DFT results

DFT (r2SCAN) predicts that BaMnWO6 (P312) (remark: doubtful) has an average electron effective mass of 2.55 mₑ.

DFT (r2SCAN) gives ordered Cs0.75Rb0.25MgP (I4mm) an average electron effective mass of 0.45 mₑ.

TM predicts that ordered Hg0.2Zn0.8Se0.2Te0.8 (R3m) (remark: doubtful: the gap is so narrow that the bands may be inverted) has an average electron effective mass of 0.05 mₑ.

r²SCAN+rVV10 gives KHBr2 (P6_3/mmc) an average electron effective mass of 0.42 mₑ.

r²SCAN+rVV10 predicts that CdNiF4 (Cmmm) has an average electron effective mass of 0.48 mₑ.

DFT-PBEsol gives Li2RaGeSe4 (I-42m) an average electron effective mass of 0.39 mₑ.

DFT-PBEsol gives Cs4CrSe2S2 (C2) (remark: doubtful) an average electron effective mass of 2.09 mₑ.

DFT (r2SCAN) gives Ca3Al2O6 (I4/mmm) an average electron effective mass of 0.61 mₑ.

DFT (r2SCAN) gives FrRb2Br3 (P-3m1) an average electron effective mass of 0.38 mₑ.

optB88-vdW gives SnPbGe4Si10 (Amm2) (remark: doubtful) an average electron effective mass of 0.13 mₑ.

DFT-PBEsol gives Mg2Pb3S3Se2 (R-3m) an average electron effective mass of 0.27 mₑ.

DFT (r2SCAN) predicts that SrSiAs2O8 (C2/m) has an average electron effective mass of 0.47 mₑ.

hybrid DFT (HSE06) gives AgAl3As2Te2 (P-4m2) an average electron effective mass of 0.38 mₑ.

HISS gives an ultrathin sheet of ThOPo (P4/nmm) (2-layer slab) an average electron effective mass of 0.24 mₑ.

hybrid DFT (HSE06) predicts that Al2BP2As (I-4m2) has an average electron effective mass of 0.34 mₑ.

DFT (LDA) gives Al6SbPAs4 (Cm) (remark: doubtful) an average electron effective mass of 0.32 mₑ.

r²SCAN+D3(BJ) gives an ultrathin sheet of Te2Se (R3m) (1L) an average electron effective mass of 0.11 mₑ.

hybrid DFT (HSE06) predicts that Cs2AgAuCl4F2 (Fmmm) (remark: doubtful: two programs disagree under PBEsol) has an average electron effective mass of 1.17 mₑ.

LAK predicts that ordered Ge0.5Si0.5O2 (Pmmm) has an average electron effective mass of 0.38 mₑ.

DFT (r2SCAN) predicts that Zr2TiPt2NiGe3 (Imm2) has an average electron effective mass of 1.00 mₑ.

DFT (r2SCAN) gives Sn3CSi12 (Fmm2) an average electron effective mass of 0.27 mₑ.

r²SCAN+D3(BJ)-ATM predicts that AgCd2AlSe4 (I-42m) has an average electron effective mass of 0.13 mₑ.

DFT-PBEsol predicts that Cd2MgZn3S6 (Pm) has an average electron effective mass of 0.17 mₑ.

DFT (r2SCAN) gives ordered Cs0.5Rb0.5HCl2 (I422) an average electron effective mass of 0.44 mₑ.